Computed values

Calculations on IBr in P2₁/c with rVV10 yield a volume of 36.5 Å³/atom.
With SCAN, we obtain for intermetallic Ru₂PtAl₃ in Cmmm (under 3 GPa pressure) a density of states within about 0.2 eV of the Fermi level of 0.243 states/eV per atom.
With rVV10, we obtain for ScInSb₂Se₆ in Pm a volume of 27.4 Å³/atom.
With r²SCAN, we obtain for intermetallic VRh₂Pt in Ama2 an electron-phonon coupling constant λ of 0.431 and an electrons' mean free path at 300 K of 4.745 nm.